| crystal | symmetry | case | functional | CH4 adsorption energy ΔE_ads in the molecular state from r2SCAN [eV] |
|---|---|---|---|---|
| (001)-oriented Pt6B surface | C2/c | - | DFT-r2SCAN | -0.09 |
| (110)-oriented InAg2BS4 surface | I-4 | - | DFT-r2SCAN | -0.13 |
| Ca3Al2Ge3 | Pnma | (100) surface | DFT-r2SCAN | -0.18 |
| YbMo6S8 | R-3 | (11-20) surface | DFT-r2SCAN | -0.25 |
| (11-20)-oriented ordered Mg0.5Cd0.5Po surface | R3m | - | DFT-r2SCAN | -0.11 |
| (001)-oriented Y5Te7 surface | C2/m | - | DFT-r2SCAN | -0.26 |
| (110)-oriented ordered InAs0.875P0.125 surface | F-43m | - | DFT-r2SCAN | -0.10 |
| (0001)-oriented hexagonal rhenium diboride surface | - | - | DFT-r2SCAN | -0.08 |
| (10-1)-oriented β-strontium orthosilicate surface | P21/c | - | DFT-r2SCAN | -0.24 |
| Pb2GeTeSe2 | P3m1 | (11-20) surface | DFT-r2SCAN | -0.09 |
| (010)-oriented SnZr2Y surface | Cmcm | - | DFT-r2SCAN | -0.25 |
| (131)-oriented AgPt4Mg surface | Cmmm | - | DFT-r2SCAN | -0.10 |
| (110)-oriented chalcopyrite lithium indium telluride surface | I-42d | - | DFT-r2SCAN | -0.12 |
| (0001)-oriented Re7B3 surface | P63mc | - | DFT-r2SCAN | -0.16 |
| (101)-oriented copper metavanadate surface | P-1 | - | DFT-r2SCAN | -0.13 |
| LiPrP | P63/mmc | (0001) surface | DFT-r2SCAN | -0.14 |